Calculated properties

| Formula | System | Method | Remark | Surface energy γ [J/m^2] | experiment |
|---|---|---|---|---|---|
| beta-Si<sub>3</sub>N<sub>4</sub>(0001) surface | 7.3 Å thin film | PBE+D3(BJ) | doubtful: it includes the strain energy of another functional's geometry | 3.08 | Si3N4 (phase not stated): mean surface energy 1.8 J/m² (powder, clean, not oxidised) |